1. 4H-SiC, substitutional Ir impurity at the Si site, 4H polytype, charge -1, spin 1, on the hexagonal site of Si, about Cs symmetry, nucleus: C with 3 Si at 1.84 to 1.85 Å and 1 Ir at 2.04 Å, 2.04 Å from the atom with the most spin: r2SCAN on HSE06 geometries (remark: the ground state is unsure; in a test radical the isotropic part was over 25% off the all-electron value) isotropic ¹³C hyperfine coupling a 8.64 MHz, axial ¹³C hyperfine coupling b (A∥ = a + 2b) 5.88 MHz
2. clean β-Ga2O3(010) slab, Ti atom (in Cl3Ti; bonded to 3 Cl, and to 2 O of the surface) of the adsorbed product of the step TiCl4 → TiCl3* + Cl*, surface concentration Γ = 0.73 nm⁻²: r2SCAN ΔSCF on r2SCAN+rVV10 geometries (remark: not checked against measurements; the surface is metastable, as it has a lower form; the product may have lower forms; less sure for a transition metal in a compound) initial-state part of the Ti 2p3/2 shift (relative to Ti bonded to 4 Cl in gaseous TiCl4) 0.18 eV
3. reaction MoHCp(CO)3* → MoHCp(CO)2* + CO* on Mo(110) precovered with 1.7 (Cp) per nm², supercell area of 1.75 nm²: harmonic transition-state theory on rev-vdW-DF2 (remark: this method missed its lab check on clean surfaces' barriers; an adsorbed state may be short-lived; it may split as it lands; an earlier saddle may be higher; may be too fast, as any rise to the separated fragments isn't counted) log10 of the forward rate constant in s⁻¹ (200 °C) 11.8, log10 of the forward rate constant in s⁻¹ (300 °C) 12.1, log10 of the forward rate constant in s⁻¹ (400 °C) 12.2
4. hexagonal GaN, substitutional Be impurity at the Ga site paired with a substitutional In impurity at the Ga site, charge 0, spin 1/2, about C1 symmetry, nucleus: Ga with 4 N at 1.91 to 1.94 Å, 1.94 Å from the atom with the most spin: PBEsol on HSE06 geometries (remark: the isotropic part lacks core polarization) isotropic ⁶⁹Ga hyperfine coupling a -71.8 MHz, axial ⁶⁹Ga hyperfine coupling b (A∥ = a + 2b) -1.50 MHz
5. gas-phase abstraction MoHCp(CO)3 + CH3 → MoCp(CO)3 + CH4: PBE0-D3(BJ)//ωB97X-D3(BJ) (remark: the same calculation in ωB97M-V missed its lab check on transition metals' reaction enthalpies) reaction enthalpy at 298 K -148.2 kJ/mol
6. gas-phase reaction of Rh(CH2CHCH2)(CO) with HF giving the oxidative-addition product RhH(CH2CHCH2)F(CO): PW6B95-D3(BJ)//ωB97X-D3(BJ) (remark: the same calculation in ωB97M-V missed its lab check on activation energies) activation enthalpy at 298 K (from separated reactants, singlet path) 41.1 kJ/mol
7. wet-etch step in which aqueous F⁻ breaks the Si-C bond of the SiC or SiCO model cluster SiF3-CH2Si(OH)3, associative pathway, 3 additional explicit waters, etchant concentration 1 mol/L: LC-ωPBE-D3(BJ)/SMD//B3LYP-D4 (remark: this method missed its lab check) Gibbs energy barrier at 25 °C (largest rise from the reactants or any minimum reached first, even off the path) 118.9 kJ/mol, log10 of the Eyring rate per bond in s⁻¹ (25 °C, 1 mol/L of etchant) -8.0
8. a-Ga-Zn-O (cation ratio Ga:Zn = 1:1), Ga atom (with a share of the trapped electrons; neighbours O at 1.84, 1.97 and 2.02 Å; nearest metal Zn at 2.33 Å; 2.67 Å from the defect) at interstitial H (charge -1; as a hydroxyl; nearest metals Zn at 2.4 Å, Zn at 2.4 Å, Zn at 2.5 Å, Zn at 2.6 Å and Ga at 2.7 Å): DFT (r2SCAN) (remark: a learned potential made the glass; metals trap two of the electrons; includes a lasting rearrangement of the glass) gain of s electrons in the atom's sphere (relative to the same atom without the defect) 0.17